First-principles data

At the MS-B86bl level, TiMnRuAl (F-43m) shows a magnetization M of 0.50 μB/atom. According to r²SCAN0, KBiSSe (Cm, no. 8) has a calculated band-gap energy of 2.79 eV. According to r2SCAN, YIrPtSi₂ (P4/nmm, no. 129) has a lattice constant a of 4.108 angstrom, a lattice parameter c of 9.940 angstrom, a density ρ of 10.54 g/cc, a mean nearest-neighbor separation of 2.559 angstrom and a minimum distance between any two atoms of 2.410 angstrom. At the OFR2 level, an As atom occupying a Ge lattice site in Ca₃ZnAl₃Ge₂ (P31m, no. 157) (substituted fraction x = 1/6) (remark: doubtful: it includes the strain energy of another functional's geometry) shows a ΔE_sub of -0.68 eV.